HSE06 predicts that a pair made of substitutional carbon on the boron site and substitutional magnesium on the boron site in cubic BN (charge -1, spin 1/2, about C1 symmetry, nucleus: N with 3 B at 1.49 to 1.50 Å, 2.09 Å from the atom with the most spin) (remark: this charge is never the stable one) has an isotropic part of the nitrogen-14 hyperfine tensor of 72.8 MHz, a ¹⁴N anisotropic hyperfine constant b (A∥ = a + 2b) of 9.98 MHz, a ¹⁴N quadrupole coupling constant e²qQ/h of -1.68 MHz, an EFG asymmetry parameter η of 0.06, a net unpaired spin inside the atomic Voronoi polyhedron of 0.179 electrons and a spin-up minus spin-down s occupation in the atom's PAW sphere of 0.025 electrons.
PBEsol on HSE06 geometries gives Mg on Al's site next to Mg on Al's site in wurtzite AlN in P63mc (charge +1, spin 3/2, about C1 symmetry, nucleus: N with 2 Al at 1.87 to 1.88 Å and 2 Mg at 2.05 to 2.09 Å, with the most spin) (remark: not a gapped ground state in this method) an isotropic part of the nitrogen-14 hyperfine tensor of 3.00 MHz, a ¹⁴N anisotropic hyperfine constant b (A∥ = a + 2b) of 6.30 MHz, a ¹⁴N quadrupole coupling constant e²qQ/h of 3.07 MHz and a net unpaired spin inside the atomic Voronoi polyhedron of 0.521 electrons.
HSE06 gives a pair made of substitutional aluminum on the silicon site and substitutional magnesium on the silicon site in beta-Si₃N₄ (charge 0, spin 1/2, about C1 symmetry, nucleus: N with 3 Si at 1.72 to 1.74 Å, 2.75 Å from the atom with the most spin, mean of 2 alike) an isotropic part of the nitrogen-14 hyperfine tensor of 2.35 MHz, a ¹⁴N anisotropic hyperfine constant b (A∥ = a + 2b) of 1.64 MHz, a ¹⁴N quadrupole coupling constant e²qQ/h of -2.21 MHz, an EFG asymmetry parameter η of 0.15, a net unpaired spin inside the atomic Voronoi polyhedron of 0.026 electrons and a spin-up minus spin-down s occupation in the atom's PAW sphere of 0.001 electrons.
DD-PBE0 on HSE06 geometries gives a pair made of substitutional cadmium on the gallium site and substitutional manganese on the gallium site in hexagonal GaN (charge 0, spin 3/2, about Cs symmetry, nucleus: N with 1 Mn at 1.79 Å, 2 Ga at 1.96 Å and 1 Cd at 2.26 Å, 1.79 Å from the atom with the most spin) an isotropic part of the nitrogen-14 hyperfine tensor of -4.07 MHz, a ¹⁴N anisotropic hyperfine constant b (A∥ = a + 2b) of -1.64 MHz, a ¹⁴N quadrupole coupling constant e²qQ/h of 1.16 MHz and a net unpaired spin inside the atomic Voronoi polyhedron of -0.085 electrons.